Computed values

* H-type lanthanum pyrosilicate, In_La (site 1 of 4), 1 in 8: HSE06 substitution energy 6.81 eV